Q: What does HSE06+D3 give for In₂GaSiSe₃ in P3̄m1, #164?
A: The volume is 25.5 Å³ per atom.

Q: What does r²SCAN+rVV10 give for Ta₂MoO₈ in Cmm2, #35?
A: The density is 7.52 g/cm³, the energy above competing phases is 4 meV/atom and the cohesive energy is 6.88 eV/atom.